Calculated properties

We ran DFT (r2SCAN) on tetragonal ScV2O4 [No. 141] and found that its Wulff shape elongation is 1.169, its ECS flatness is 1, its Wulff area fraction of the main facet family is 47 %, its surface energy weighted by Wulff facet area fractions is 1.48 J m⁻², its formation energy at a particle size of 5 nm is -2.813 eV per atom and its sphericity of the Wulff shape is 0.91. When Ba3In2O6 [I4/mmm] is calculated with r²SCAN+rVV10, the Wulff shape elongation is 1, the ECS flatness is 1.1, the Wulff area fraction of the main facet family is 45 %, the surface energy weighted by Wulff facet area fractions is 0.94 J m⁻², the formation energy at a particle size of 5 nm is -2.348 eV per atom and the sphericity of the Wulff shape is 0.915. When tetragonal ThRh2Si2 [No. 139] is calculated with DFT (r2SCAN), the Wulff shape elongation is 1, the ECS flatness is 1.21, the Wulff area fraction of the main facet family is 39.9 %, the surface energy weighted by Wulff facet area fractions is 1.69 J m⁻², the formation energy at a particle size of 5 nm is -0.912 eV per atom and the sphericity of the Wulff shape is 0.95. When orthorhombic Zr4N [No. 64] is calculated with DFT (r2SCAN), the Wulff shape elongation is 1.04, the ECS flatness is 1.094, the Wulff area fraction of the main facet family is 36 %, the surface energy weighted by Wulff facet area fractions is 1.92 J m⁻², the formation energy at a particle size of 5 nm is -0.536 eV per atom and the sphericity of the Wulff shape is 0.96. When alpha-Co2Si is calculated with DFT (r2SCAN), the Wulff shape elongation is 1.039, the ECS flatness is 1.01, the Wulff area fraction of the main facet family is 26 %, the surface energy weighted by Wulff facet area fractions is 2.20 J m⁻², the formation energy at a particle size of 5 nm is -0.135 eV per atom and the sphericity of the Wulff shape is 0.95. When rhombohedral LiSb2Te4 [No. 166] is calculated with r²SCAN+rVV10, the Wulff shape elongation is 1, the ECS flatness is 2.07, the Wulff area fraction of the main facet family is 45 %, the surface energy weighted by Wulff facet area fractions is 0.29 J m⁻², the formation energy at a particle size of 5 nm is -0.241 eV per atom and the sphericity of the Wulff shape is 0.84. When tetragonal TaNbSe [No. 129] is calculated with r²SCAN+rVV10, the Wulff shape elongation is 1, the ECS flatness is 5.49, the Wulff area fraction of the main facet family is 72 %, the surface energy weighted by Wulff facet area fractions is 0.659 J m⁻², the formation energy at a particle size of 5 nm is -0.466 eV per atom and the sphericity of the Wulff shape is 0.60. We ran DFT (r2SCAN) on tetragonal Zr5Al3 [No. 140] and found that its Wulff shape elongation is 1, its ECS flatness is 1.03, its Wulff area fraction of the main facet family is 34 %, its surface energy weighted by Wulff facet area fractions is 1.822 J m⁻², its formation energy at a particle size of 5 nm is -0.139 eV per atom and its sphericity of the Wulff shape is 0.98. When Sc3Ni2Ga9 [Immm] is calculated with r²SCAN+rVV10, the Wulff shape elongation is 1.05, the ECS flatness is 1.02, the Wulff area fraction of the main facet family is 33 %, the surface energy weighted by Wulff facet area fractions is 1.412 J m⁻², the formation energy at a particle size of 5 nm is -0.382 eV per atom and the sphericity of the Wulff shape is 0.96. When Sc5Co2In4 [Pbam] is calculated with DFT (r2SCAN), the Wulff shape elongation is 1.04, the ECS flatness is 1.024, the Wulff area fraction of the main facet family is 16 %, the surface energy weighted by Wulff facet area fractions is 1.34 J m⁻², the formation energy at a particle size of 5 nm is -0.280 eV per atom and the sphericity of the Wulff shape is 0.96. When 1T-ZrTe2 [No. 164] is calculated with r²SCAN+D4, the Wulff shape elongation is 1, the ECS flatness is 3.8, the Wulff area fraction of the main facet family is 60 %, the surface energy weighted by Wulff facet area fractions is 0.28 J m⁻², the formation energy at a particle size of 5 nm is -0.970 eV per atom and the sphericity of the Wulff shape is 0.71. We ran DFT (r2SCAN) on triclinic Mn13Si2 [No. 2] and found that its Wulff shape elongation is 1.04, its ECS flatness is 1.1, its Wulff area fraction of the main facet family is 23 %, its surface energy weighted by Wulff facet area fractions is 1.631 J m⁻², its formation energy at a particle size of 5 nm is 0.100 eV per atom and its sphericity of the Wulff shape is 0.94. We ran r²SCAN+rVV10 on tetragonal Ag2BeSnTe4 [No. 121] and found that its Wulff shape elongation is 1.06, its ECS flatness is 1, its surface energy weighted by Wulff facet area fractions is 0.42 J m⁻², its formation energy at a particle size of 5 nm is -0.080 eV per atom and its sphericity of the Wulff shape is 0.97. When LiInCr4S8 [F-43m] is calculated with DFT (r2SCAN), the Wulff shape elongation is 1, the ECS flatness is 1, the Wulff area fraction of the main facet family is 69 %, the surface energy weighted by Wulff facet area fractions is 0.629 J m⁻² and the formation energy at a particle size of 5 nm is -1.001 eV per atom. When orthorhombic TmCuS2 [No. 62] is calculated with r²SCAN+rVV10, the Wulff shape elongation is 1.01, the ECS flatness is 1.224, the Wulff area fraction of the main facet family is 30 %, the surface energy weighted by Wulff facet area fractions is 0.81 J m⁻², the formation energy at a particle size of 5 nm is -1.490 eV per atom and the sphericity of the Wulff shape is 0.92. We ran DFT (r2SCAN) on orthorhombic FeCoSi [No. 62] and found that its Wulff shape elongation is 1.02, its ECS flatness is 1.08, its Wulff area fraction of the main facet family is 19 %, its surface energy weighted by Wulff facet area fractions is 1.86 J m⁻², its formation energy at a particle size of 5 nm is -0.099 eV per atom and its sphericity of the Wulff shape is 0.96.